First-principles data

When a (001)-oriented surface of GeSeTi (No. 129) is calculated with r2SCAN meta-GGA, the vacuum work function is 5.14 eV.